First-principles data

At the r2SCAN molecular dynamics level, the recoil ejection of SiCl from the surface of Cl-covered α-cristobalite SiO2(101) (4.9 Cl atoms/nm²) (single 39.05 eV recoil event, entire SiCl fragment knocked perpendicularly away from the surface, initially held by 3 Si–O bonds with its Si atom 1.88 Å lower than the highest atom, lateral cell area 1.63 nm², 0 K) shows a force pulling the SiCl fragment back toward the surface at 4.97 fs of 9.79 eV/Å, a force pulling the SiCl fragment back toward the surface at 10.02 fs of 11.86 eV/Å, a force pulling the SiCl fragment back toward the surface at 15.19 fs of 7.35 eV/Å, a force pulling the SiCl fragment back toward the surface at 21.38 fs of 3.68 eV/Å, a force pulling the SiCl fragment back toward the surface at 27.75 fs of 2.89 eV/Å and a force pulling the SiCl fragment back toward the surface at 33.41 fs of 2.85 eV/Å.